Simulation summary

## bare TiN(100) slab, H2O adsorbed on a full inhibitor layer of butanal (bound by butanal → C4H7O* + ½ H2; 5.6 per nm²), 1.78 nm² cell
r²SCAN+rVV10 results
remark: includes a rearrangement of the surface
closest O···Ti contact, O of the molecule to Ti of the surface: 2.14 Å
closest H···O contact, H of the molecule to O of the surface: 1.61 Å
max. Δd/d$_0$ of the molecule's O-H bonds on adsorption: 5 %
total Bader charge of the adsorbed molecule: -0.02 e